Calculated properties

- ordered In0.5Al0.5As0.5Sb0.5 in Pmm2: MACE-MPA-0+D3(BJ) (machine-learned potential) average volume per atom 28.4 Å³/atom
- Ca-Pb-Sn compound Ca2PbSn5 in Pmmm, +3% shear strain between [100] and [001]: PET-MAD-S 1.6 (machine-learned potential) E_strain 1.290 meV atom⁻¹, σ_shear 0.482 GPa